Simulation summary

Sc5SiTe5 [C2/m] by the Boltzmann equation for a metal (r²SCAN, scaled by Ziman's formula, with PBEsol's spin-orbit correction) => r2SCAN Ziman electron-phonon resistivity at 77 K, SOC-corrected where applicable 5.70 micro-ohm cm
Fe2CoGe [F-43m] by DFT-r2SCAN => ΔEf -0.10 eV/atom
ZrSn2O6 (zirconium tin oxide) [#162] by DFT-r2SCAN => high-frequency dielectric constant 4.33, wavenumber of the lowest optical phonon at the Γ point 106 1/cm, ω_max(Γ) with LO–TO splitting 714 1/cm, mean infrared-active phonon frequency 266 1/cm
NaAg3O2 (sodium silver oxide) [#72], (121) surface by DFT-r2SCAN (remark: may be polar) => γ_surf 0.81 J m⁻²
In2ZnGeN4 [#7] by DFT-r2SCAN => atomic volume 13.3 Å³/atom
TiAl4C4 (titanium aluminum carbide) [#164], (0001) surface by DFT-r2SCAN => workfunction 3.98 eV
KTbTe4 (potassium terbium telluride) [#125] by DFT-r2SCAN => ΔEf -1.11 eV/atom
Zr4ON3 [#221] by optB86b-vdW => ρ 7.35 g/cm^3, E_compound − E_competing phases 78 meV per atom, DOS at the Fermi level 0.37 per eV per atom